Computed values

compound & symmetry & theory & result \\
\hline
LiY3MgAs4 & R3m & r²SCAN+rVV10 & shear modulus 53 GPa; Young's modulus 128 GPa \\
Ti$_{2}$Al$_{2}$N & P$\bar{3}$m1, no. 164 & r²SCAN+D4 & volume 14 Å³ per atom \\